Simulation summary

| Compound | System | Functional | Remark | Result |
|---|---|---|---|---|
| dried amorphous SiO2, with strained, exposed Si and 1.4 free OH per nm² | C atom (bonded to 2 H, C and N; one of 3 alike) of intact adsorbed NEt3, coverage 0.69 per nm² | r²SCAN ΔSCF on r²SCAN+rVV10 geometries | its lab check passed, but had no case like this; one small patch, and a learned potential made the glass; the surface is metastable, as it has a lower form | core-level C 1s binding energy (from the vacuum level of the adsorbate-free surface, calibrated to one measured line) 292.08 eV |
| Ru(0001) (clean surface) | C atom (in CO; bonded to O, and to 3 Ru of the surface) of reacted W(CO)6 (split into C5O5W (on Ru) and CO (on Ru)), surface coverage 0.99 nm⁻² | PBEsol ΔSCF on r²SCAN+rVV10 geometries | its lab check passed, but had no case like this; other products may be lower | core-level C 1s binding energy (from the Fermi level, calibrated to one measured line) 285.23 eV |